compound & system & theory & remark & result \\
\hline
an As dangling bond (backed by two Ga and one In) with O in place of the As near the interface of Al2O3 on In0.5Ga0.5As(110) & 1.0 Å into the In0.5Ga0.5As from interface 2, the lower (110) face of In0.5Ga0.5As against Al2O3 & HSE06 & one site in one model; one charge is only metastable; the defect moves or rebonds away from this site; this method missed its lab check & Et − Ev (-1/-2), In0.5Ga0.5As -0.47 eV \\
an As vacancy near the interface of pseudomorphic In0.5Al0.5As on In0.5Ga0.5As(001) & 9.5 Å into the In0.5Ga0.5As from interface 2, at a site bonded to 2 Ga + 2 In & HISS & one site in one model; a metastable level in HSE06; the same calculation in HSE06 missed its lab check & Et − Ev (+3/+2), In0.5Ga0.5As 0.17 eV \\
As vacancy near the heterointerface of In0.5Ga0.5As grown pseudomorphically on InP(001) & 9.6 Å into In0.5Ga0.5As from interface 2, local environment 2 Ga + 2 In & HISS & one site in one model; a metastable level in HSE06; the same calculation in HSE06 missed its lab check & Et − Ev (+3/+2), In0.5Ga0.5As 0.20 eV \\